First-principles data

Hf2HgSnB3 in P-3m1, #164 | r²SCAN | density: 11.45 g/cm³ | energy above competing phases: 44 meV/atom | cohesive energy: 5.71 eV/atom | states at Fermi level: 0.13 per eV per atom
Tb2Ge2O7 in P4_12_12, #92 | r²SCAN | density: 6.57 g/cm³ | energy above competing phases: -41 meV/atom
DyZnAsO in R-3m, #166 | r²SCANh | density: 7.67 g/cm³ | energy above competing phases: 14 meV/atom
Zr32C31 in Pm-3m, #221 | r²SCAN | density: 6.53 g/cm³ | energy above competing phases: 0 meV/atom | cohesive energy: 7.64 eV/atom | states at Fermi level: 0.14 per eV per atom
Bi2O3 in R3 | r²SCAN | density: 8.58 g/cm³ | cohesive energy: 3.86 eV/atom [measured: Bi2O3 (P21/c): cohesive energy = 3.61 eV per atom (heats of formation); Bi2O3 (phase not stated): density = 9.044 g/cm³ (from fused basic nitrate)]
Na3CuMo2O8 in C2/m, #12 | r²SCAN | density: 4.08 g/cm³ | cohesive energy: 4.94 eV/atom
Be2SiC2 in P-4m2, #115 | r²SCAN | density: 2.69 g/cm³ | cohesive energy: 5.50 eV/atom
C3HB2N2 in P-3m1, #164 | r²SCAN+rVV10 | density: 2.42 g/cm³ | energy above competing phases: 30 meV/atom | cohesive energy: 6.67 eV/atom
Ni3Pt7B in P3m1, #156 | r²SCAN | density: 17.19 g/cm³ | energy above competing phases: 50 meV/atom | cohesive energy: 5.57 eV/atom | states at Fermi level: 0.54 per eV per atom
LiBC8 in C2/m | r²SCAN | density: 2.01 g/cm³ | energy above competing phases: 39 meV/atom | cohesive energy: 6.96 eV/atom | states at Fermi level: 0.01 per eV per atom
Li2Bi4Te in R-3m, #166 | r²SCAN+D4 | density: 7.00 g/cm³ | energy above competing phases: 102 meV/atom | states at Fermi level: 0.01 per eV per atom
Ba2GaTaO6 in P63mc | r²SCAN | density: 7.67 g/cm³ | energy above competing phases: 15 meV/atom | cohesive energy: 6.19 eV/atom
ZnGa3ON3 in P1, #1 | r²SCAN | density: 6.00 g/cm³ | energy above competing phases: 32 meV/atom | cohesive energy: 4.27 eV/atom
Li53N18H in P3m1, #156 | HSE | density: 1.72 g/cm³ | energy above competing phases: 7 meV/atom
Tb2MgZrO6 in P2_1/c, #14 | r²SCANh | density: 7.21 g/cm³ | energy above competing phases: 42 meV/atom
Mg2Ir5AlB2 in P4/mbm, #127 | r²SCAN | density: 13.66 g/cm³ | energy above competing phases: -55 meV/atom | cohesive energy: 6.17 eV/atom | states at Fermi level: 0.25 per eV per atom
Ta2Nb3Ni17TlSb2 in P4/mmm, #123 | r²SCAN | density: 9.86 g/cm³ | energy above competing phases: 32 meV/atom | cohesive energy: 5.11 eV/atom | states at Fermi level: 0.41 per eV per atom
CrBO3 in Pnma, #62 | r²SCAN+U | density: 4.11 g/cm³ | energy above competing phases: 53 meV/atom
La2Ni2Al in Immm, #71 | r²SCAN | density: 6.72 g/cm³ | energy above competing phases: 24 meV/atom | cohesive energy: 4.55 eV/atom | states at Fermi level: 0.75 per eV per atom
BaTiN2 in P3_121, #152 | r²SCAN | density: 4.95 g/cm³ | energy above competing phases: 46 meV/atom | cohesive energy: 5.55 eV/atom
KBiO3 in Pnma | BEEF-vdW | density: 5.62 g/cm³ | energy above competing phases: 79 meV/atom
Ca2InThTe4 in I4/mmm, #139 | r²SCAN+rVV10 | density: 5.97 g/cm³ | energy above competing phases: 165 meV/atom | cohesive energy: 4.26 eV/atom | states at Fermi level: 0.41 per eV per atom
Cu3SiSe4 in I-42m, #121 | r²SCAN+rVV10 | density: 5.48 g/cm³ | energy above competing phases: -15 meV/atom | cohesive energy: 3.85 eV/atom | states at Fermi level: 0.66 per eV per atom
Os2VAl in Fm-3m, #225 | r²SCAN | density: 14.12 g/cm³ | energy above competing phases: -96 meV/atom | cohesive energy: 6.70 eV/atom | states at Fermi level: 0.16 per eV per atom
Na2VSi2O7 in C2/c, #15 | r²SCAN+U | density: 3.33 g/cm³ | energy above competing phases: 40 meV/atom
Ag3Mg7Al2Te12 in I-42m, #121 | r²SCAN | density: 4.41 g/cm³ | energy above competing phases: 40 meV/atom | cohesive energy: 3.02 eV/atom | states at Fermi level: 0.45 per eV per atom
CaPbAlTaO6 in R3, #146 | r²SCAN | density: 7.86 g/cm³ | energy above competing phases: 46 meV/atom | cohesive energy: 6.22 eV/atom
Mn3SnSb2 in P6_3/mmc, #194 | r²SCAN | density: 6.81 g/cm³ | energy above competing phases: 12 meV/atom | cohesive energy: 3.16 eV/atom | states at Fermi level: 0.41 per eV per atom
AgIn3As2Se2 in P-4m2 | r²SCAN+rVV10 | density: 5.66 g/cm³ | energy above competing phases: 11 meV/atom | cohesive energy: 3.25 eV/atom
Rb2Sr2Nb3O10 in I4/mmm, #139 | r²SCAN+rVV10 | density: 5.34 g/cm³ | energy above competing phases: -22 meV/atom | cohesive energy: 6.21 eV/atom | states at Fermi level: 0.09 per eV per atom
Ni3InN in P6_3/mmc, #194 | r²SCAN | density: 8.71 g/cm³ | energy above competing phases: 249 meV/atom | cohesive energy: 4.12 eV/atom | states at Fermi level: 0.56 per eV per atom
Pd15Te4 in P2_13, #198, no spin | r²SCAN | density: 11.09 g/cm³ | cohesive energy: 3.92 eV/atom | states at Fermi level: 0.528 per eV per atom